Calculated properties

OFR2 run on Ni5Al3 (Cmmm), Pt substituting for Ni (next to 6 Al and 7 Ni), 1 in 20 finished: density of states within about 0.4 eV of the Fermi level = 0.451 states/eV per atom
PBEsol run on TaNbW2Co12 (P3m1) finished: density of states within about 0.4 eV of the Fermi level = 0.909 states/eV per atom
r2SCAN run on TiCo4Al5 (P4/mmm) finished: density of states within about 0.4 eV of the Fermi level = 0.471 states/eV per atom
PBEsol run on Mg2Si (dimagnesium silicide) (P-62m, no. 189), neutral point defect V_Si (site 1 of 2), 54-atom host supercell finished: density of states within about 0.4 eV of the Fermi level = 0.246 states/eV per atom
PBEsol run on N2OTi6 (P-31m, no. 162), point defect Bi_Ti, dopant: Bi, 5.56% finished: density of states within about 0.4 eV of the Fermi level = 0.670 states/eV per atom
r²SCAN+rVV10 run on HfNiRuZn (Pmmm, no. 47), point defect Fe_Ni, 1 of 8 replaced finished: density of states within about 0.4 eV of the Fermi level = 0.289 states/eV per atom, spin polarisation near the Fermi level = -18.60 %, net spin moment of the cell = 1.753 μB, largest spin moment on one atom = 2.280 μB
BLYP run on β-Ti3Au (Pm-3n), Zr substituting for Au, 12.5% Zr finished: density of states within about 0.4 eV of the Fermi level = 1.278 states/eV per atom
r²SCAN+SOC run on S3Se2Y6 (C2/m, no. 12) finished: density of states within about 0.4 eV of the Fermi level = 0.573 states/eV per atom
HSE06 run on CaGe2P2 (R-3m), neutral Ar interstitial, 35-atom cell finished: density of states within about 0.4 eV of the Fermi level = 0.086 states/eV per atom
r2SCAN run on WFe2Ni (I-4m2), Re substituting for W, 1 in 8 (remark: doubtful) finished: density of states within about 0.4 eV of the Fermi level = 0.673 states/eV per atom, spin polarisation near the Fermi level = -31.41 %, net spin moment of the cell = 25.41 μB, largest spin moment on one atom = 2.374 μB
HSE06 run on NbS8Sn3, neutral point defect Nb_Sn (site 1 of 2) in a sheet, 36-atom host supercell finished: density of states within about 0.4 eV of the Fermi level = 0.072 states/eV per atom
HISS run on Mg2Pd3Sn2 (R3m) finished: density of states within about 0.4 eV of the Fermi level = 0.308 states/eV per atom